When NaSi2N3 in Cmc21 is calculated with HSE06, the calculated energy gap is 5.8 eV. We ran HSE06 on orthorhombic aluminium tungstate and found that its calculated energy gap is 6.1 eV.